Formula & Symmetry & Case & Functional & Remark & Result \\
\hline
tetragonal InBi$_3$Te$_4$ & I4/mmm & (1 0 0) face, 16.0-Å-thick slab & PBEsol & doubtful & density of states within about 0.2 eV of the Fermi level 0.542 states/eV per atom \\
Ni2AgIn & P-3m1 & (10-10) surface, 14.6 Å film & PBEsol & doubtful: the cells may differ in a second way, such as a distortion that only some of them made, so their differences needn't come from the stated change & surface energy 1.4 J/m² \\
tetragonal Y$_5$AuSe$_4$ & I4/m & (1 0 0) face, 18.1-Å-thick slab & PBEsol & - & surface energy 1.0 J/m² \\
orthorhombic Ca$_2$MgTeS$_2$ & Immm & - & SevenNet-0 (machine-learned potential) & - & elastic Debye temperature 286.9 K \\
alpha-Ta$_2$C & P$\bar{3}$m1 & Zr$_\text{Ta}$ defect, site fraction 1/18 & r2SCAN & - & density of states within about 0.4 eV of the Fermi level 0.259 states/eV per atom \\
Fe4PdNi7 & P-1 & - & EAM (force field) & - & volume 12 Å³ per atom \\
CaY2ZrO6 & R3 & Ba substituting for Y (site 2 of 2), 1 in 8 & HSE06 & - & calculated widest gap near the Fermi level 5.646 eV; calculated gap between filled and empty levels 0.210 eV; net spin moment of the cell 1 μB; largest spin moment on one atom 0.199 μB \\
tetragonal Ta$_4$Pt & I4/m & - & HSE06 & doubtful: it includes the strain energy of another functional's geometry & energy of formation -0.3 eV per atom \\
monoclinic Pd$_3$PtGe$_2$ & C2/c & (0 0 1) face, 3.8-Å-thick slab & r2SCAN & - & work function 4.7 eV \\
orthorhombic CuGeO$_3$ & Pmma & Pb$_\text{Ge}$ defect, site fraction 1/8 & r²SCAN+D3(BJ) & not the ground state; doubtful & substitution energy 3.5 eV \\
TiMoSi & Pnma & neutral N interstitial, 24-atom cell & vdW-DF-C09 & - & density of states within about 0.4 eV of the Fermi level 0.564 states/eV per atom \\
CuSO4 & - & neutral Cu vacancy in a sheet, 24-atom cell & HSEsol & - & calculated widest gap near the Fermi level 3.593 eV; calculated gap between filled and empty levels 2.280 eV; net spin moment of the cell 1 μB; largest spin moment on one atom 0.748 μB \\
orthorhombic Ta$_2$Pd & Fmmm & - & MS0 & doubtful: it includes the strain energy of another functional's geometry & energy of formation -0.3 eV per atom \\
tetragonal Li$_2$PbGeSe$_4$ & I$\bar{4}$2m & (1 0 0) face, 6.8-Å-thick slab & optPBE-vdW & doubtful: it includes the strain energy of another functional's geometry & surface energy 0.4 J/m² \\
tetragonal Sr$_2$Pd$_2$Ag & P4/mbm & - & TM & doubtful: it includes the strain energy of another functional's geometry & energy of formation -0.3 eV per atom \\
w-InN & - & As$_\text{In}$ defect, site fraction 1/24 & LDA & - & substitution energy 1.8 eV \\
tetragonal Ca$_2$Ag$_3$AlSn$_4$ & P$\bar{4}$m2 & - & HSE06 & - & density of states within about 0.4 eV of the Fermi level 0.179 states/eV per atom \\
trigonal RbCoBiCl$_6$ & P312 & - & PBEsol & without LO-TO splitting & top optical phonon 256 cm⁻¹ \\
tetragonal Ti$_4$CoGe$_3$ & I4/mcm & (1 0 1) face, 6.6-Å-thick slab & r2SCAN & - & mean distance to the nearest neighbour 2.479 Å; distance between the film's outermost nuclei 5.439 Å; shortest distance between two atoms 2.301 Å \\
Fe2CoPtB2 & Fmm2 & - & PET-OMat-S (machine-learned potential) & - & volume 10 Å³ per atom \\
Ta4Nb4Pb & Imm2 & - & HSE06 & - & energy of formation 0.0 eV per atom \\
D019 MoCo3 & P63/mmc & - & LDA & - & density of states within about 0.4 eV of the Fermi level 0.961 states/eV per atom; largest spin moment on one atom 0.000 μB \\
cubic YPdZn$_4$ & F$\bar{4}$3m & - & LDA & - & density of states within about 0.4 eV of the Fermi level 0.541 states/eV per atom \\
tetragonal HgPbTe$_2$ & P4/mmm & - & PET-OMat-S (machine-learned potential) & - & elastic Debye temperature 141.3 K \\
rhombohedral Rh$_4$Co & R$\bar{3}$m & - & MACE-MPA-0 (machine-learned potential) & - & lowest optical phonon at the zone centre (negative if imaginary) 81.91 cm⁻¹ \\
orthorhombic Ag$_3$PS$_4$ & Pmn2$_1$ & Mo$_\text{P}$ defect, site fraction 1/4 & PBEsol & - & net spin moment of the cell 1 μB; largest spin moment on one atom 0.529 μB \\
TiSi2-type TiGe$_2$ & - & (0 0 1) face, 4.4-Å-thick slab & r²SCAN+rVV10 & doubtful: it includes the strain energy of another functional's geometry & surface energy 1.6 J/m² \\
tetragonal Ba$_4$Zr$_3$O$_{10}$ & I4/mmm & Br$_\text{O}$ defect (site 3 of 4), site fraction 1/20 & PBEsol & doubtful & substitution energy 3.9 eV \\
orthorhombic La$_3$Pt$_2$NiZnSn$_2$ & Amm2 & (0 1 0) face, 6.5-Å-thick slab & HSE06 & - & calculated band gap 0.0 eV \\
Li6NCl3 & P-3m1 & (11-20) surface, 5.4 Å film & PBEsol & - & surface energy 0.5 J/m² \\
tetragonal SrCoRuGe$_2$ & I$\bar{4}$m2 & neutral V$_\text{Ge}$ defect, 25-site supercell & BEEF-vdW & - & density of states within about 0.4 eV of the Fermi level 0.605 states/eV per atom \\
orthorhombic CoPTe & Pmn2$_1$ & neutral V$_\text{P}$ defect, 24-site supercell & r²SCAN+rVV10 & - & density of states within about 0.4 eV of the Fermi level 0.308 states/eV per atom \\